First-principles data

compound  method  remark  result
Tb (10-10) [P63/mmc] on Ga2AsP (001) [P-4m2] [zincblende (100)]  r2SCAN+rVV10 with HSE06 band edges  this method failed a lab check: a barrier's change between two metals on one substrate; 4f levels left out  n-SBH 0.812 eV; p-SBH 0.948 eV
InSe (0001) [R3m] on top of CdS (10-10) [P63mc]  r2SCAN+rVV10  -  work of separation 0.331 J/m^2; minimum distance across the interface d_min 3.01 Å; interface dipole -0.821 eV
NbAs2 (10-1) [C2/m] on top of Xe (100) [Fm-3m]  r2SCAN+rVV10  -  minimum distance across the interface d_min 3.87 Å; interface dipole 0.266 eV
Cu (110) [Fm-3m] on top of Cu3TaS4 (110) [P-43m], coincidence cell 3  r2SCAN+rVV10  -  minimum distance across the interface d_min 2.25 Å; interface dipole -1.25 eV
BaGeO3 (001) [P212121] on top of Te (10-10) [P3121]  r2SCAN+rVV10  -  work of separation 0.467 J/m^2; minimum distance across the interface d_min 2.79 Å; interface dipole -1.07 eV
CsPbCl3 (100) [Pm-3m] on top of BaTiO3 (100) [P4mm]  r2SCAN+rVV10  -  work of separation 1.13 J/m^2; minimum distance across the interface d_min 2.55 Å; interface dipole 0.152 eV
HfN (100) [Fm-3m] on LaAsTe (001) [Pnma]  r2SCAN+rVV10 with HSE06 band edges  this method failed a lab check: a barrier's change between two metals on one substrate  n-SBH -0.0221 eV; p-SBH 0.477 eV
YSe (100) [Fm-3m] on top of GaP (100) [F-43m]  r2SCAN+rVV10  this method failed a lab check: work of separation  work of separation 1.27 J/m^2